Computed values

The neutral point defect Nb_V in Ta2NbVN4 (Pmm2, no. 25) (32 atoms/cell) was studied in DFT (r2SCAN), where its mean radial shift ⟨Δr⟩ of the defect's first neighbours (negative if inward) equals 0.033 Å and its maximum displacement of a host atom from its unrelaxed position equals 0.034 Å.
The neutral point defect W_Ti (next to 8 Ti and 6 W) in Ti3W5 (C2/m, no. 12) (24 atoms/cell) was studied in DFT (r2SCAN) (remark: doubtful: a label or description may not fit the structure that was computed), where its mean radial shift ⟨Δr⟩ of the defect's first neighbours (negative if inward) equals -0.015 Å.
Within DFT (r2SCAN), the neutral point defect Va_Hf in HfPtGe (P31m, no. 157) (27 atoms/cell) is found to have a mean radial shift ⟨Δr⟩ of the defect's first neighbours (negative if inward) of -0.025 Å and a maximum displacement of a host atom from its unrelaxed position of 0.548 Å.
The neutral point defect Va_Zn (site 1 of 2) in TaPd5Zn4 (P4/mmm, no. 123) (40 atoms/cell) was studied in DFT (r2SCAN) (remark: doubtful: the cell, or its vacuum, may be too small for this result), where its mean radial shift ⟨Δr⟩ of the defect's first neighbours (negative if inward) equals -0.033 Å.
Within DFT (PBEsol), the neutral point defect As_P (site 3 of 3) in Ga6AlP3As4 (Imm2, no. 44) (28 atoms/cell) is found to have a mean radial shift ⟨Δr⟩ of the defect's first neighbours (negative if inward) of 0.060 Å and a maximum displacement of a host atom from its unrelaxed position of 0.061 Å.
Within DFT (r2SCAN), a neutral Se vacancy (site 3 of 5) in Cd3Zn3SSe5 (P3m1) (36-atom cell) is found to have a mean radial shift ⟨Δr⟩ of the defect's first neighbours (negative if inward) of -0.351 Å and a maximum displacement of a host atom from its unrelaxed position of 0.593 Å.
Within DFT (PBEsol), a neutral Hg vacancy in β-Hg (I4/mmm) (32-atom cell) is found to have a mean radial shift ⟨Δr⟩ of the defect's first neighbours (negative if inward) of -0.072 Å and a maximum displacement of a host atom from its unrelaxed position of 0.149 Å.
The neutral point defect Va_Ge (site 2 of 2) in SnSi3C2Ge2 (P3m1, no. 156) (32 atoms/cell) was studied in DFT (PBEsol), where its mean radial shift ⟨Δr⟩ of the defect's first neighbours (negative if inward) equals -0.461 Å and its maximum displacement of a host atom from its unrelaxed position equals 0.535 Å.
The neutral point defect Va_Te (site 6 of 9) in Zn10STe9 (P1, no. 1) (40 atoms/cell) was studied in hybrid DFT (HSE06), where its mean radial shift ⟨Δr⟩ of the defect's first neighbours (negative if inward) equals -0.059 Å and its maximum displacement of a host atom from its unrelaxed position equals 1.349 Å.
Within DFT (r2SCAN), a neutral W-on-Ti antisite (site 2 of 2) in Ti2TaW2N5 (P3m1) (40-atom cell) is found to have a mean radial shift ⟨Δr⟩ of the defect's first neighbours (negative if inward) of -0.004 Å and a maximum displacement of a host atom from its unrelaxed position of 0.035 Å.
The neutral point defect Va_I (next to 1 Zr) in CuZrI6 (C2, no. 5) (32 atoms/cell) was studied in r2SCAN+D3(BJ), where its mean radial shift ⟨Δr⟩ of the defect's first neighbours (negative if inward) equals 0.671 Å and its maximum displacement of a host atom from its unrelaxed position equals 0.679 Å.
The neutral point defect Va_V (site 1 of 2) in VHfTaC3 (P3m1, no. 156) (48 atoms/cell) was studied in DFT (r2SCAN), where its mean radial shift ⟨Δr⟩ of the defect's first neighbours (negative if inward) equals 0.059 Å and its maximum displacement of a host atom from its unrelaxed position equals 0.143 Å.
The neutral point defect Va_V (next to 8 V) in V8Rh (I4/mmm, no. 139) (27 atoms/cell) was studied in DFT (r2SCAN), where its mean radial shift ⟨Δr⟩ of the defect's first neighbours (negative if inward) equals -0.089 Å and its maximum displacement of a host atom from its unrelaxed position equals 0.092 Å.
A neutral Au-on-As antisite in K2AuAsS4 (P21/m) (32-atom cell) was studied in DFT (r2SCAN), where its mean radial shift ⟨Δr⟩ of the defect's first neighbours (negative if inward) equals 0.121 Å and its maximum displacement of a host atom from its unrelaxed position equals 0.506 Å.
The neutral point defect Va_Zn (4-fold site) in Ba2Au4Zn3Ga (P-4m2, no. 115) (30 atoms/cell) was studied in DFT (r2SCAN), where its mean radial shift ⟨Δr⟩ of the defect's first neighbours (negative if inward) equals 0.068 Å and its maximum displacement of a host atom from its unrelaxed position equals 0.108 Å.
A neutral Sb vacancy (site 2 of 5) in Sb10Se3 (R-3m) (52-atom cell) was studied in r2SCAN+D3(BJ), where its mean radial shift ⟨Δr⟩ of the defect's first neighbours (negative if inward) equals -0.184 Å and its maximum displacement of a host atom from its unrelaxed position equals 0.445 Å.
Within DFT (r2SCAN), a neutral Sr vacancy in SrCa2Ga2 (P4/mbm) (30-atom cell) is found to have a mean radial shift ⟨Δr⟩ of the defect's first neighbours (negative if inward) of 0.075 Å and a maximum displacement of a host atom from its unrelaxed position of 0.235 Å.
Within DFT (r2SCAN), the neutral point defect Va_Ga in In2Ga2AlAs5 (I-4m2, no. 119) (30 atoms/cell) is found to have a mean radial shift ⟨Δr⟩ of the defect's first neighbours (negative if inward) of -0.159 Å and a maximum displacement of a host atom from its unrelaxed position of 0.268 Å.
The neutral point defect Va_Fe in Fe3Al2Si (P6_3/mmc, no. 194) (36 atoms/cell) was studied in DFT (PBEsol), where its mean radial shift ⟨Δr⟩ of the defect's first neighbours (negative if inward) equals -0.010 Å and its maximum displacement of a host atom from its unrelaxed position equals 0.078 Å.
The neutral point defect Va_Hf (next to 6 Se) in Hf3Ti2S2Se8 (C2/m, no. 12) (45 atoms/cell) was studied in r2SCAN+D3(BJ) (remark: doubtful: the cell, or its vacuum, may be too small for this result), where its mean radial shift ⟨Δr⟩ of the defect's first neighbours (negative if inward) equals 0.026 Å and its maximum displacement of a host atom from its unrelaxed position equals 1.005 Å.
Within DFT (r2SCAN), a neutral Co vacancy in ZrCo2Zn (P4/mmm) (32-atom cell) is found to have a mean radial shift ⟨Δr⟩ of the defect's first neighbours (negative if inward) of 0.004 Å and a maximum displacement of a host atom from its unrelaxed position of 0.063 Å.
Within DFT (r2SCAN), the neutral point defect Va_Zn in BeZnSe2 (P-4m2, no. 115) (32 atoms/cell) is found to have a mean radial shift ⟨Δr⟩ of the defect's first neighbours (negative if inward) of -0.085 Å and a maximum displacement of a host atom from its unrelaxed position of 0.152 Å.
A neutral Pb-on-Sn antisite (site 3 of 3) in Pb4Sn3S5Se2 (Cm) (42-atom cell) was studied in DFT (r2SCAN), where its mean radial shift ⟨Δr⟩ of the defect's first neighbours (negative if inward) equals 0.051 Å and its maximum displacement of a host atom from its unrelaxed position equals 0.060 Å.
The neutral point defect Va_S (next to 6 Pb) in PbSnSSe (R3m, no. 160) (32 atoms/cell) was studied in DFT (PBEsol), where its mean radial shift ⟨Δr⟩ of the defect's first neighbours (negative if inward) equals -0.075 Å and its maximum displacement of a host atom from its unrelaxed position equals 0.112 Å.
The neutral point defect Va_Sn in CdZnSnSe4 (I-4, no. 82) (35 atoms/cell) was studied in DFT (r2SCAN), where its mean radial shift ⟨Δr⟩ of the defect's first neighbours (negative if inward) equals -0.538 Å and its maximum displacement of a host atom from its unrelaxed position equals 2.004 Å.
Within DFT (r2SCAN), the neutral point defect Ge_Si (next to 2 Ge, 4 Mo, 4 Ru and 4 Si) in Mo2Ru3Si3Ge2 (P2/m, no. 10) (30 atoms/cell) is found to have a mean radial shift ⟨Δr⟩ of the defect's first neighbours (negative if inward) of 0.025 Å and a maximum displacement of a host atom from its unrelaxed position of 0.057 Å.
Within DFT (r2SCAN), a neutral S vacancy in Hg3ZnS4 (P-43m) (32-atom cell) is found to have a mean radial shift ⟨Δr⟩ of the defect's first neighbours (negative if inward) of -0.319 Å and a maximum displacement of a host atom from its unrelaxed position of 0.661 Å.
Within DFT (PBEsol), the neutral point defect Va_As in CoPd5As (P4/mmm, no. 123) (28 atoms/cell) is found to have a mean radial shift ⟨Δr⟩ of the defect's first neighbours (negative if inward) of -0.078 Å and a maximum displacement of a host atom from its unrelaxed position of 0.114 Å.
Within DFT (r2SCAN), the neutral point defect Ge_Si (site 2 of 5) in GeSi7 (Pmma, no. 51) (32 atoms/cell) is found to have a mean radial shift ⟨Δr⟩ of the defect's first neighbours (negative if inward) of 0.034 Å and a maximum displacement of a host atom from its unrelaxed position of 0.036 Å.
Within DFT (r2SCAN), the neutral point defect Va_O (site 2 of 2) in ScVO3 (Pnma, no. 62) (40 atoms/cell) is found to have a mean radial shift ⟨Δr⟩ of the defect's first neighbours (negative if inward) of -0.025 Å and a maximum displacement of a host atom from its unrelaxed position of 0.098 Å.
Within DFT (r2SCAN), a neutral Sn vacancy in Ti4InSnC2 (P-6m2) (32-atom cell) is found to have a mean radial shift ⟨Δr⟩ of the defect's first neighbours (negative if inward) of 0.002 Å and a maximum displacement of a host atom from its unrelaxed position of 0.032 Å.
Within DFT (r2SCAN), the neutral point defect Va_Ca (next to 2 Ba, 4 Ca and 6 Sr) in Ba2Sr3Ca4 (C2/m, no. 12) (36 atoms/cell) is found to have a mean radial shift ⟨Δr⟩ of the defect's first neighbours (negative if inward) of 0.009 Å and a maximum displacement of a host atom from its unrelaxed position of 0.219 Å.